DFT results

As measured, ZrS2 (P-3m1) has an electronic permittivity of 9.23 (in the basal plane, infrared reflectivity).
Task: estimate the PBE+D3 result for 1T-ZrS2.
Answer: high-frequency dielectric constant 10.1

Measurements on Se (P3221) find an electronic permittivity of 7 (gray (trigonal), in the basal plane, high frequency).
Task: estimate the HSEsol result for trigonal Se.
Answer: high-frequency dielectric constant 8.71